VFeAl in Imma, #74 by r²SCAN -> maximum atomic magnetic moment μ_max 2.36 μ_B, magnetization 0.00 T, unsigned degree of spin polarisation at E_F 0.00 %, energy gain of the FM state over the most stable alternative spin configuration -37 meV per magnetic atom
Sc4Mn2CH in Fd-3m, #227 by r²SCAN -> maximum atomic magnetic moment μ_max 3.04 μ_B, magnetization 0.59 T, unsigned degree of spin polarisation at E_F 72 %, energy gain of the FM state over the most stable alternative spin configuration 48 meV per magnetic atom
Zn3AlCrN4 in R3m by r²SCAN (remark: the magnetic order is undecided) -> maximum atomic magnetic moment μ_max 1.89 μ_B, magnetization 0.32 T, unsigned degree of spin polarisation at E_F 33 %, energy gain of the FM state over the most stable alternative spin configuration 0.0 meV per magnetic atom
Ru2IrO7 in P42/mmc, #131 by r²SCAN+rVV10 -> maximum atomic magnetic moment μ_max 0.82 μ_B, magnetization 0.00 T, unsigned degree of spin polarisation at E_F 0.00 %
MoFeSi in Ama2, #40 by r²SCAN -> maximum atomic magnetic moment μ_max 1.70 μ_B, magnetization 0.00 T, unsigned degree of spin polarisation at E_F 0.00 %, energy gain of the FM state over the most stable alternative spin configuration -7.4 meV per magnetic atom
NbFeB2 in Pnma by r²SCAN -> maximum atomic magnetic moment μ_max 2.27 μ_B, magnetization 0.00 T, unsigned degree of spin polarisation at E_F 0.00 %, energy gain of the FM state over the most stable alternative spin configuration -4 meV per magnetic atom
CoPd2ZrO6 in Cm, #8 by r²SCAN+U -> maximum atomic magnetic moment μ_max 2.63 μ_B, magnetization 0.00 T, energy gain of the FM state over the most stable alternative spin configuration -5 meV per magnetic atom
Cu2MoO5 in I41/a, #88 by r²SCAN+U -> maximum atomic magnetic moment μ_max 0.60 μ_B, magnetization 0.00 T, energy gain of the FM state over the most stable alternative spin configuration -18 meV per magnetic atom
InMo3N5 in Amm2, #38 by r²SCAN (remark: the magnetic order is undecided) -> maximum atomic magnetic moment μ_max 0.23 μ_B, magnetization 0.02 T, unsigned degree of spin polarisation at E_F 13 %, energy gain of the FM state over the most stable alternative spin configuration -1 meV per magnetic atom
CuNiO2 in I41/amd, #141 by r²SCAN+U -> maximum atomic magnetic moment μ_max 1.65 μ_B, magnetization 0.00 T, energy gain of the FM state over the most stable alternative spin configuration -107 meV per magnetic atom
Fe3Ga4Ge3 in Im-3m, #229 by r²SCAN -> maximum atomic magnetic moment μ_max 1.80 μ_B, magnetization 0.00 T, unsigned degree of spin polarisation at E_F 0.00 %, energy gain of the FM state over the most stable alternative spin configuration -15 meV per magnetic atom
rock-salt cerium(III) nitride by r²SCAN (remark: the magnetic order is undecided) -> maximum atomic magnetic moment μ_max 0.60 μ_B, magnetization 0.25 T, unsigned degree of spin polarisation at E_F 66 %, energy gain of the FM state over the most stable alternative spin configuration 3 meV per magnetic atom